{"compound": "Dy2Ni2Al", "space_group": "No. 71", "method": "r²SCAN", "formation enthalpy [eV per atom]": -0.56}